Calculations on the process e⁻ + ScH2(NH2) → ScH2⁻ + NH2 (DEA, gas phase) with B2GP-PLYP-D3(BJ)//ωB97X-D3(BJ) (remark: not checked against measurements) yield a minimum energy thermochemically required for the reaction at 0 K of 3.78 eV.